DFT results

| compound | space group | case | method | remark | result | experiment |
|---|---|---|---|---|---|---|
| trigonal TiPtSe₃Te | P3m1, No. 156 | neutral vacancy on the selenium sublattice (V_Se) (site 1 of 3), 24-atom supercell, referenced to the pure elements | r2SCAN+D3(BJ) | - | formation energy 2.7 eV | - |
| Co2V2O7 | C2/m | (010) surface, 4.2 Å film | r2SCAN | - | surface energy 0.7 J/m2 | - |
| trigonal LaYCN₂O₂ | P3m1, No. 156 | neutral vacancy on the lanthanum sublattice (V_La), 28-atom supercell, referenced to the pure elements | SevenNet-l3i5 (machine-learned potential) | - | formation energy 11.7 eV | - |
| Ra2FeTaO6 | Fm-3m | neutral O vacancy, 40-atom cell | r2SCAN+rVV10 | not the ground state | net spin moment of the cell 18 μB; largest spin moment on one atom 3.996 μB | - |
| orthorhombic Rh₃GeBi₂(010) surface | Cmc2₁, No. 36 | 10.1 Å thin film | HSE06 | - | calculated band gap 0.0 eV | - |
| orthorhombic niobium(V) oxide (Nb₂O₅) | Pmmn, No. 59 | - | HSE06+BSE | - | binding energy of the lowest direct exciton 0.950 eV; refractive index at 589 nm with excitons 2.260 | Nb2O5 (B, C2/c): refractive index = 2.64 (at 632.8 nm) |
| tetragonal CuCdHgAlS₄ | I4̄, No. 82 | - | LDA | - | hole mass (harmonic mean over directions) 0.309 m_e | - |
| orthorhombic CuBiSF₂(100) surface | Cmcm, No. 63 | 3.8 Å thin film | HSEsol | - | calculated smallest direct gap 3.719 eV | - |
| monoclinic In₃Ga₆As₈Te | Cm, No. 8 | close dopant pair | r2SCAN+rVV10 | - | calculated widest gap near the Fermi level 0.271 eV; calculated gap between filled and empty levels 0.000 eV | - |
| tetragonal Sc₈Fe₃RuPd₄ | I4/mmm, No. 139 | - | r2SCAN | - | volume 17 Å³/atom | - |
| theta-tantalum mononitride | P6̄m2, No. 187 | hydrogen replacing nitrogen (H_N), with 5.56% hydrogen | MS1 | - | density of states within about 0.4 eV of the Fermi level 0.213 states/eV per atom | - |
| CsK2OsO4 | I-4m2 | - | PBEsol | - | elastic constant C13 21.16 GPa; elastic constant C33 37.45 GPa; elastic constant C44 13.87 GPa; largest spin moment on one atom 0.423 μB; Poisson's ratio (Hill average) 0.299; longitudinal speed of sound in a polycrystal 3.402 km/s | - |
| ZnN2H4Te | P21 | neutral H vacancy (site 4 of 4), 32-atom cell, from the pure elements | r2SCAN | - | formation energy 1.7 eV | - |
| orthorhombic In₄NP₃ | Amm2, No. 38 | neutral vacancy on the phosphorus sublattice (V_P) (site 2 of 2), 32-atom supercell, referenced to the pure elements | PET-OMat-S (machine-learned potential) | - | formation energy 1.2 eV | - |
| tetragonal TaPt(101) surface | P4/mmm, No. 123 | 4.6 Å thin film | r2SCAN+SOC | doubtful | density of states within about 0.2 eV of the Fermi level 0.927 states/eV per atom | - |
| trigonal CaYNi₂As₂ | P3̄m1, No. 164 | sodium replacing calcium (Na_Ca), 1 out of 4 | PET-MAD-S 1.6 (machine-learned potential) | - | substitution energy 1.8 eV | - |
| tetragonal IrIn₆ | P4/mmm, No. 123 | - | HSE06 | - | density of states within about 0.4 eV of the Fermi level 0.390 states/eV per atom | - |
| Sc₃Ru₂Pt | - | (101)-oriented film, ~12 Å thick ({310} of the parent cubic lattice), outermost Ru replaced by Fe | r2SCAN | - | net magnetic moment 0.2 μB/atom | - |
| triclinic ZrTiSe₆ | P1̄, No. 2 | - | GFN1-xTB (tight binding) | doubtful: it includes the strain energy of another functional's geometry | energy of mixing from ZrSe3 and TiSe3 in the P21/m structure -24.34 meV/atom | - |
| tetragonal V₃Ag₂(110) surface | I4/mmm, No. 139 | 8.5 Å thin film | PBEsol | - | surface energy 1.9 J/m2 | - |
| Sn3WSe8 | P-3m1 | - | optB88-vdW | doubtful: it includes the strain energy of another functional's geometry | energy of mixing from SnSe2 and WSe2 in the P-3m1 structure 18.89 meV/atom | - |
| AgCuTl2Cl6 | I4/mmm | neutral Tl-on-Cl antisite (site 2 of 2), 30-atom cell, from the pure elements | HSE06 | doubtful: it includes the strain energy of another functional's geometry | formation energy -0.5 eV | - |
| Ba3MoO6 | P21/c | Cs substituting for Ba (6-fold site), 1 in 12 | r2SCAN | - | net spin moment of the cell 1 μB; largest spin moment on one atom 0.356 μB | - |
| La2Pd4AgSb3 | C222 | - | r2SCAN+SOC | - | density of states within about 0.4 eV of the Fermi level 0.394 states/eV per atom | - |
| Sr₂YCu₃O₆ | - | (101)-oriented film, ≈11-Å-thick layer with the outermost Cu substituted by Au, indices in the ordered crystal's lattice basis | PBEsol | - | density of states within about 0.2 eV of the Fermi level 0.233 states/eV per atom; spin polarisation near the Fermi level 8.46 %; largest spin moment on one atom 0.077 μB | - |
| tetragonal BaSrTe₂ | P4/mmm, No. 123 | - | HSE06 | - | calculated band gap 2.4 eV | - |
| Ba7Ca | Fm-3m | - | r2SCAN | - | density of states within about 0.4 eV of the Fermi level 1.693 states/eV per atom | - |
| monoclinic H₂Cd₂SO₆ | C2/c, No. 15 | - | rMS-RPBEl | - | calculated widest gap near the Fermi level 3.226 eV; calculated gap between filled and empty levels 3.226 eV | - |
| tetragonal Ti₃Fe₂Ga | P4/mmm, No. 123 | - | SevenNet-0 (machine-learned potential) | - | formation energy -0.5 eV/atom | - |
| ruthenium metal (Ru) | - | substitutional iron dopant (Fe_Ru), 1 out of 36 | r2SCAN | - | density of states within about 0.4 eV of the Fermi level 0.771 states/eV per atom; spin polarisation near the Fermi level -0.26 %; net spin moment of the cell 2.039 μB; largest spin moment on one atom 2.861 μB | - |
| W5Al2C3 | R-3m | Re substituting for W (site 3 of 3), 1 in 20 | r2SCAN | doubtful: the cells may differ in a second way, such as a distortion that only some of them made, so their differences needn't come from the stated change | density of states within about 0.4 eV of the Fermi level 0.550 states/eV per atom | - |
| orthorhombic RhPtGe₂(010) surface | Pmn2₁, No. 31 | 11.1 Å thin film | HSE03 | - | calculated band gap 0.0 eV | - |